bare hexagonal La2O3(0001), ordered monolayer of the phosphonic acid C8H19O3P (R-PO(OH)2 → RPO3H* + H*, R = octyl, H* on a surface anion), 3.74 molecules per nm², 2 per cell
functional: rev-vdW-DF2
remark: this kind of calculation missed its lab check; protons moved, so the layer isn't quite the equation's product; includes a rearrangement of the surface
height of the monolayer's topmost atom above that of the uncoated surface, excluding hydrogen atoms: 10.1 angstrom

(2×1) phase of H on Si(100) with all dimers doubly occupied (one H per dimer atom), ordered monolayer of the alkene C9H10 (Si-H* + R-CH=CH2 → Si-CH2CH2R*, R = benzyl), 3.38 molecules per nm², 2 per cell
functional: rev-vdW-DF2
remark: this kind of calculation missed its lab check
height of the monolayer's topmost atom above that of the uncoated surface, excluding hydrogen atoms: 6.9 angstrom

bare (1-102) surface of α-Al2O3, ordered monolayer of the thiol C6H6S (R-SH → RS* + H*, R = phenyl, H* on a surface anion), 4.11 molecules per nm², 2 per cell
functional: rev-vdW-DF2
remark: this kind of calculation missed its lab check
height of the monolayer's topmost atom above that of the uncoated surface, excluding hydrogen atoms: 5.6 angstrom

bare (10-10) surface of GaN, ordered monolayer of the carboxylic acid C7H5F9O2 (R-COOH → RCOO* + H*, R = 1H,1H,2H,2H-perfluorohexyl, H* on a surface anion), 3.04 molecules per nm², 1 per cell
functional: rev-vdW-DF2
remark: this kind of calculation missed its lab check
height of the monolayer's topmost atom above that of the uncoated surface, excluding hydrogen atoms: 8.4 angstrom

bare Rh(111), ordered monolayer of the phosphonic acid C6H2F5O3P (R-PO(OH)2 → RPO3H* + ½ H2, R = pentafluorophenyl), 4.02 molecules per nm², 2 per cell
functional: rev-vdW-DF2
remark: this kind of calculation missed its lab check
height of the monolayer's topmost atom above that of the uncoated surface, excluding hydrogen atoms: 8.6 angstrom

clean Ta(110) single-crystal surface, ordered monolayer of the carboxylic acid C12H22O2 (R-COOH → RCOO* + ½ H2, R = undec-10-enyl), 4.35 molecules per nm², 1 per cell
functional: rev-vdW-DF2
remark: this kind of calculation missed its lab check; a carboxylate has bent over, and binds through its carbon too
height of the monolayer's topmost atom above that of the uncoated surface, excluding hydrogen atoms: 13.0 angstrom

clean W(110) single-crystal surface, ordered monolayer of the thiol C18H38S (R-SH → RS* + ½ H2, R = octadecyl), 4.04 molecules per nm², 2 per cell
functional: rev-vdW-DF2
remark: this kind of calculation missed its lab check
height of the monolayer's topmost atom above that of the uncoated surface, excluding hydrogen atoms: 18.6 angstrom

clean Pd(111) single-crystal surface, ordered monolayer of the phosphonic acid C12H27O3P (R-PO(OH)2 → RPO3H* + ½ H2, R = dodecyl), 4.36 molecules per nm², 2 per cell
functional: rev-vdW-DF2
remark: this kind of calculation missed its lab check; r2SCAN+rVV10's magnetism here may be an artefact; without spin, though the layer may be magnetic
height of the monolayer's topmost atom above that of the uncoated surface, excluding hydrogen atoms: 14.5 angstrom

bare wurtzite ZnO(10-10), ordered monolayer of the carboxylic acid C8H8O2 (R-COOH → RCOO* + H*, R = benzyl, H* on a surface anion), 3.98 molecules per nm², 2 per cell
functional: rev-vdW-DF2
remark: this kind of calculation missed its lab check
height of the monolayer's topmost atom above that of the uncoated surface, excluding hydrogen atoms: 6.9 angstrom

bare Re(0001), ordered monolayer of the phosphonic acid C12H27O3P (R-PO(OH)2 → RPO3H* + ½ H2, R = dodecyl), 3.81 molecules per nm², 1 per cell
functional: rev-vdW-DF2
remark: this kind of calculation missed its lab check
height of the monolayer's topmost atom above that of the uncoated surface, excluding hydrogen atoms: 13.3 angstrom

bare Al(111), ordered monolayer of the carboxylic acid C11H5F17O2 (R-COOH → RCOO* + ½ H2, R = 1H,1H,2H,2H-perfluorodecyl), 3.63 molecules per nm², 1 per cell
functional: rev-vdW-DF2
remark: this kind of calculation missed its lab check
height of the monolayer's topmost atom above that of the uncoated surface, excluding hydrogen atoms: 14.9 angstrom

bare (110) surface of RuAl, ordered monolayer of the alkyne C10H18 (R-C≡CH → RCC* + ½ H2, R = octyl), 3.99 molecules per nm², 1 per cell
functional: rev-vdW-DF2
remark: this kind of calculation missed its lab check; r2SCAN+rVV10's magnetism here may be an artefact
height of the monolayer's topmost atom above that of the uncoated surface, excluding hydrogen atoms: 9.1 angstrom

tetragonal W2N of β-Mo2N type, bare (001) surface, ordered monolayer of the thiol C10H5F17S (R-SH → RS* + ½ H2, R = 1H,1H,2H,2H-perfluorodecyl), 2.73 molecules per nm², 1 per cell
functional: rev-vdW-DF2
remark: this kind of calculation missed its lab check
height of the monolayer's topmost atom above that of the uncoated surface, excluding hydrogen atoms: 11.8 angstrom

bare (100) surface of ZrN, ordered monolayer of the amine C18H39N (R-NH2 → RNH2*, R = octadecyl), 3.82 molecules per nm², 2 per cell
functional: rev-vdW-DF2
remark: this kind of calculation missed its lab check
height of the monolayer's topmost atom above that of the uncoated surface, excluding hydrogen atoms: 17.3 angstrom

bare rutile SnO2(110), ordered monolayer of the carboxylic acid C13H26O2 (R-COOH → RCOO* + H*, R = dodecyl, H* on a surface anion), 3.11 molecules per nm², 2 per cell
functional: rev-vdW-DF2
remark: this kind of calculation missed its lab check; sensitive to the slab's thickness
height of the monolayer's topmost atom above that of the uncoated surface, excluding hydrogen atoms: 9.8 angstrom

α-SiO2(0001) (quartz) bearing 9.7 geminal Si-OH groups per nm², ordered monolayer of the aminosilane C15H36N2Si (O-H* + R-SiMe2(NMe2) → O-SiMe2R* + HNMe2, R = 11-aminoundecyl), 1.95 molecules per nm², 2 per cell
functional: rev-vdW-DF2
remark: this kind of calculation missed its lab check
height of the monolayer's topmost atom above that of the uncoated surface, excluding hydrogen atoms: 8.2 angstrom

clean Au(111) single-crystal surface, ordered monolayer of the alkyne C12H5F17 (R-C≡CH → RCC* + ½ H2, R = 1H,1H,2H,2H-perfluorodecyl), 2.75 molecules per nm², 1 per cell
functional: rev-vdW-DF2
remark: this kind of calculation missed its lab check; without the herringbone reconstruction
height of the monolayer's topmost atom above that of the uncoated surface, excluding hydrogen atoms: 11.9 angstrom

bare (110) surface of RuO2, ordered monolayer of the carboxylic acid C13H26O2 (R-COOH → RCOO* + H*, R = dodecyl, H* on a surface anion), 5.1 molecules per nm², 2 per cell
functional: rev-vdW-DF2
remark: this kind of calculation missed its lab check; r2SCAN+rVV10's magnetism here may be an artefact; not every molecule is bonded to the surface; protons moved, so the layer isn't quite the equation's product; without spin, though the layer may be magnetic
height of the monolayer's topmost atom above that of the uncoated surface, excluding hydrogen atoms: 16.0 angstrom